formula & symmetry & theory & bulk modulus [GPa] \\
\hline
alpha-PdSn$_{2}$ & - & LDA & 105 \\
monoclinic AgGaP$_{2}$S$_{6}$ & C2, no. 5 & r²SCAN+D4 & 34 \\